DFT results

Formula	System	Functional	Outward normal displacement of Br at t = 16.19 fs [Å]	Outward normal displacement of Br at t = 33.79 fs [Å]	Outward normal displacement of Br at t = 53.59 fs [Å]	Outward normal displacement of Br at t = 77.79 fs [Å]	Outward normal displacement of Br at t = 110.79 fs [Å]
Si(100)-(2×1), with one H on each dimer atom, then modified (H replaced by Br: 1.7 per nm²)	recoil ejection of Br from the surface, kick along the outward normal to the Br atom, which has 1 Br-Si bond to the surface and is outermost, 1.18 nm² cell at 0 K, one trajectory after a recoil of 4.947 eV	r²SCAN molecular dynamics	0.54	1.06	1.54	2.01	2.52